{"formula": "HoO6Sr2Ta", "sg": "P21/c", "xc": "DFT-r2SCAN", "mean Bader charge (Sr) [e]": 1.62, "mean Bader charge (Ho) [e]": 2.17, "mean Bader charge (Ta) [e]": 3.01, "mean Bader charge (O) [e]": -1.40}
{"formula": "Mo10O30Tl3", "sg": "C2/m", "xc": "r²SCAN+U", "mean Bader charge (Tl) [e]": 0.90, "mean Bader charge (Mo) [e]": 2.78, "mean Bader charge (O) [e]": -1.02}
{"formula": "CoRhY2", "sg": "P4/mmm", "xc": "DFT-r2SCAN", "mean Bader charge (Y) [e]": 1.52, "mean Bader charge (Co) [e]": -1.37, "mean Bader charge (Rh) [e]": -1.68}
{"formula": "CdF6Li2Zn", "sg": "R3", "xc": "DFT-r2SCAN", "mean Bader charge (Li) [e]": 0.92, "mean Bader charge (Cd) [e]": 1.50, "mean Bader charge (Zn) [e]": 1.51, "mean Bader charge (F) [e]": -0.81}
{"formula": "Au6LaY5", "sg": "Cmmm", "xc": "DFT-r2SCAN", "mean Bader charge (La) [e]": 1.47, "mean Bader charge (Y) [e]": 1.73, "mean Bader charge (Au) [e]": -1.69}
{"formula": "Au9Ca2Sn", "sg": "R-3m", "xc": "DFT-r2SCAN", "mean Bader charge (Ca) [e]": 1.46, "mean Bader charge (Au) [e]": -0.37, "mean Bader charge (Sn) [e]": 0.44}
{"formula": "EuInCl3", "sg": "Cmcm", "xc": "r²SCAN+rVV10", "mean Bader charge (Eu) [e]": 1.59, "mean Bader charge (In) [e]": 0.80, "mean Bader charge (Cl) [e]": -0.79}
{"formula": "MgSc2YZn4", "sg": "R-3m", "xc": "DFT-r2SCAN", "mean Bader charge (Y) [e]": 1.50, "mean Bader charge (Sc) [e]": 1.40, "mean Bader charge (Mg) [e]": 1.53, "mean Bader charge (Zn) [e]": -1.46}
{"formula": "Mg8Pd2Cu", "sg": "C2/m", "xc": "DFT-r2SCAN", "mean Bader charge (Mg) [e]": 1.41, "mean Bader charge (Pd) [e]": -3.91, "mean Bader charge (Cu) [e]": -3.45}
{"formula": "Ca2Ni2Si", "sg": "Fdd2", "xc": "DFT-r2SCAN", "mean Bader charge (Ca) [e]": 1.30, "mean Bader charge (Ni) [e]": -0.97, "mean Bader charge (Si) [e]": -0.66}
{"formula": "AgCeFr2I6", "sg": "Fm-3m", "xc": "r²SCAN+U", "mean Bader charge (Fr) [e]": 0.87, "mean Bader charge (Ag) [e]": 0.45, "mean Bader charge (Ce) [e]": 1.83, "mean Bader charge (I) [e]": -0.67}
{"formula": "Al3GdO7Sr", "sg": "Cmm2", "xc": "DFT-r2SCAN", "mean Bader charge (Sr) [e]": 1.65, "mean Bader charge (Gd) [e]": 2.23, "mean Bader charge (Al) [e]": 2.55, "mean Bader charge (O) [e]": -1.65}
{"formula": "FrKO3Sn", "sg": "C2/c", "xc": "DFT-r2SCAN", "mean Bader charge (Fr) [e]": 0.85, "mean Bader charge (K) [e]": 0.84, "mean Bader charge (Sn) [e]": 2.37, "mean Bader charge (O) [e]": -1.35}
{"formula": "Ba2Pd6ZnSn", "sg": "C2/m", "xc": "DFT-r2SCAN", "mean Bader charge (Ba) [e]": 1.32, "mean Bader charge (Pd) [e]": -0.54, "mean Bader charge (Zn) [e]": 0.22, "mean Bader charge (Sn) [e]": 0.39}
{"formula": "MgMnTe2", "sg": "R3m", "xc": "r²SCAN+rVV10", "mean Bader charge (Mg) [e]": 1.60, "mean Bader charge (Mn) [e]": 0.99, "mean Bader charge (Te) [e]": -1.29}
{"formula": "Ag4Mg5Pd", "sg": "P4/mmm", "xc": "DFT-r2SCAN", "mean Bader charge (Mg) [e]": 1.56, "mean Bader charge (Pd) [e]": -1.82, "mean Bader charge (Ag) [e]": -1.49}